DFT results

Q: What does r2SCAN+rVV10 give for Se_S (site 4 of 4) in VTiZr2S8 (space group P2/m) (substituted fraction x = 1/16)?
A: The electronic density of states near the Fermi level (within about 0.4 eV) is 0.192 states/eV per atom, the spin polarisation in the vicinity of the Fermi level is 83.50 %, the total spin moment per cell is 2.001 μ_B and the largest on-site spin moment is 1.486 μ_B.

Task: estimate the HISS result for a (110) slab of Al3Fe2Ru (space group P4/mmm) (8.2 Å thick) (remark: doubtful: the cells may be in different spin or electronic states, so their differences needn't come from the stated change).
Answer: electronic density of states near the Fermi level (within about 0.2 eV) 0.246 states/eV per atom, spin polarisation in the vicinity of the Fermi level 31.02 % and largest on-site spin moment 3.059 μ_B